r²SCAN+rVV10 predicts that CsISe5Si12Te7Zr12 in Amm2 has a formation energy of -1.1 eV per atom.
derived from HSE06, and from the study of a defect (r²SCAN, against HSE06's band edges, with one trapped carrier's self-interaction removed), and from the study of a defect (r²SCAN, against HSE06's band edges) gives interstitial H in FInO4W in C2/c a formation energy of H⁺ at hydrogen's donor level of 1.04 eV.
r2SCAN gives a (101)-oriented surface of P4Ta3V in Pmm2 a surface energy of 2.5 J/m².
r2SCAN gives Pt2In3 in P-3m1 a volume of 20 Å³ per atom.
r2SCAN gives a (010)-oriented surface of As4InTh5 in Cmcm (remark: on the first side of (010), next to Th) a barrier to splitting gaseous H2 in r2SCAN of 0.75 eV, a barrier to splitting adsorbed H2 in r2SCAN of 0.91 eV, a transition-state energy for splitting H2 in r2SCAN of 0.75 eV and an energy of H2's fragments side by side in r2SCAN of 0.21 eV.
r2SCAN predicts that CN4Ta5 in P6_3/mmc has a bulk modulus of 351 GPa.
r2SCAN gives Ge7SiO16 in Fmmm a shear modulus of 156 GPa and a Young's modulus of 390 GPa.
HSE06 gives Al2CaO6Th in Pmc2_1 a calculated least direct gap of 6.52 eV and a calculated band gap with spin-orbit coupling of 6.37 eV.